Calculated properties

| Compound | Space group | System | expt. | Method | Result |
|---|---|---|---|---|---|
| Mg3Mn5O4(BO3)4 | P1 | element: O | - | harmonic phonons (r2SCAN, with PBEsol+U's Born charges) | 1D u_rms(O) at 0 K (r2SCAN) 0.0549 Å; 1D u_rms(O) at 298 K (r2SCAN) 0.079 Å |
| BaPd2S4 | P21/m, #11 | - | - | HSE06 | magnetic moment per atom 0.0 μB/atom |
| YMg4Cu | Cmmm, #65 | - | - | r2SCAN | atomic volume 22 Å³/atom |
| Cs2Sb4O11 | C2/m, #12 | (001) face | - | r2SCAN | surface formation energy 0.8 J m⁻² |
| Sc2InTe | R-3m, #166 | - | - | G₀W₀@r2SCAN | hot-electron lifetime at 2 eV (G0W0) 3.36 fs; single-shot GW inelastic MFP of excited electrons at 2 eV 0.8 nm; single-shot GW inelastic MFP of excited electrons at 5 eV 0.6 nm; G0W0 hole lifetime at 2 eV 3.5 fs; inelastic scattering length of holes at 2 eV in the G0W0 approximation 1.5 nm |
| La3AlBr3 | Pm-3m, #221 | - | - | r2SCAN | G 25 GPa; modulus of elasticity 62 GPa |
| Ag5Au3 | Cmmm, #65 | - | - | r2SCAN | atomic volume 17 Å³/atom |
| GeO2 | Pa-3, #205 | - | GeO2 (rutile type, P42/mnm): bulk modulus 250 GPa | r2SCAN | bulk modulus K 281 GPa |
| HfMoTc | Cmcm, #63 | - | - | r2SCAN+rVV10 | bandwidth of hyperbolic dispersion 0.00 eV; C* value in CIELAB colour space 3; L* 83; colour coordinate a* 1; b* component in CIE L*a*b* color space 3; smallest eigenvalue of the plasma frequency tensor 3.58 eV |
| InS | I4/mmm, #139 | - | - | r2SCAN | electronic part of the relative permittivity (ε_el) 11.28; wavenumber of the softest optical phonon -32 cm⁻¹; wavenumber of the highest vibrational mode at the Brillouin zone center with TO–LO splitting 302 cm⁻¹; largest principal refractive index 3.54; mean Born dynamical charge on In 3.52 e |
| Zn2TeS | I-42d, #122 | - | - | HSE06 | atomic volume 24 Å³/atom |
| ThAuSi | P-6m2, #187 | - | - | r2SCAN | E_form -0.8 eV atom⁻¹ |